Simulation summary

When a silver dopant on a niobium site in rhombohedral lithium niobate (R3c) is calculated with HSE06, the distance from the Ag atom to its nearest neighbour, O (charge +6) is 1.92 Å, the displacement of the Ag atom from the lattice site (charge +6) is 0.40 Å, the distance from the Ag atom to its nearest neighbour, O (charge +5) is 1.93 Å, the displacement of the Ag atom from the lattice site (charge +5) is 0.41 Å, the distance from the Ag atom to its nearest neighbour, O (charge +4) is 1.95 Å and the displacement of the Ag atom from the lattice site (charge +4) is 0.36 Å.